DFT results

PBEsol gives LiInPb2O6 (No. 25) (on the lattice of LiInSn2O6) an average nearest-neighbor distance of 2.029 Å and a mean distance d_avg of the 5 nearest atoms from the Pb site of 2.085 Å.
PBE predicts that Sc2PbSe4 (No. 62) (on the lattice of Sc2PbS4) has an average electron effective mass of 0.54 m_e.
LDA gives Nb3AlC2 (No. 194) (+2% biaxial strain in the (0001) plane) a calculated VBM–CBM gap of 0.00 eV.
MACE-MPA-0 (machine-learned potential) gives Ta2HfNbV2C4 (No. 6) a V/N of 12.3 Å³/atom.